Computed values

We ran rev-vdW-DF2 on an Y4AgZn(110) slab (#123) (slab thickness = 10.0 Å) (remark: doubtful: it includes the strain energy of another functional's geometry) and found that its surface energy is 1.1 J/m². We ran PBEsol on a RbMgAgTe2(100) slab (#119) (slab thickness = 9.0 Å) (remark: doubtful: the cells may differ in a second way, such as a distortion that only some of them made, so their differences needn't come from the stated change) and found that its surface energy is 0.4 J/m². When a VSn(110) slab (#139) (slab thickness = 9.0 Å) is calculated with PBEsol, the surface energy is 1.4 J/m². When a BaRh4Sn6(001) slab (#121) (slab thickness = 14.4 Å) is calculated with r²SCAN+SOC (remark: doubtful: it includes the strain energy of another functional's geometry), the surface energy is 0.9 J/m². When the (11-20) surface of NaIrS2 (P-3m1) (3.6 Å film) is calculated with r2SCAN, the surface energy is 1.0 J/m². When a Ta8Ni(100) slab (#139) (slab thickness = 9.5 Å) is calculated with r2SCAN, the surface energy is 3.0 J/m². When a CsAg3Se2(100) slab (#12) (slab thickness = 22.8 Å) is calculated with CHGNet 0.3.0 (machine-learned potential), the surface energy is 0.1 J/m². When a Sc6BiSe3(010) slab (#11) (slab thickness = 7.7 Å) is calculated with HSE06 (remark: doubtful: it includes the strain energy of another functional's geometry), the surface energy is 1.0 J/m².